bixbyite In2O3 [Ia-3, no. 206], Cu on the In site, charge -1, spin 1/2, on the In site with 6 O at a mean 2.19 Å, about C2 symmetry, nucleus: In with 6 O at 2.13 to 2.27 Å, 3.41 Å from the atom with the most spin, mean of 2 alike / DD-PBE0 on HSE06 geometries (remark: the isotropic part lacks core polarization) / indium-115 isotropic HFC constant -10.4 MHz / ¹¹⁵In dipolar hyperfine coupling T (A∥ = A_iso + 2T) 0.25 MHz
InGaZnO4 [P2/m], Zn on In's site, Ga and Zn ordered in rows, charge 0, spin 1/2, on the In site with 6 O at a mean 2.19 Å, about C2h symmetry, nucleus: In with 6 O at 2.16 to 2.23 Å, 2.18 Å from the atom with the most spin, mean of 2 alike / PBEsol on HSE06 geometries (remark: the isotropic part lacks core polarization) / indium-115 isotropic HFC constant -44.1 MHz / ¹¹⁵In dipolar hyperfine coupling T (A∥ = A_iso + 2T) 0.54 MHz